DFT results

r2SCAN run on La2CuAu3Ga4 in P-4m2 finished: C_abs/V of a small sphere in water (400–700 nm) = 23 μm²/μm³, C_abs/V of a small sphere in water (700–1350 nm) = 5.8 μm²/μm³
r2SCAN run on intermetallic Sc5Rh6Cu in Immm finished: C_abs/V of a small sphere in water (400–700 nm) = 18 μm²/μm³, C_abs/V of a small sphere in water (700–1350 nm) = 4.8 μm²/μm³
r2SCAN run on strontium copper silver arsenide SrCuAgAs2 in P4/nmm finished: C_abs/V of a small sphere in water (400–700 nm) = 16 μm²/μm³, C_abs/V of a small sphere in water (700–1350 nm) = 9.2 μm²/μm³
r2SCAN run on intermetallic BaMg2In2 in P4/nmm finished: C_abs/V of a small sphere in water (400–700 nm) = 17 μm²/μm³, C_abs/V of a small sphere in water (700–1350 nm) = 8.7 μm²/μm³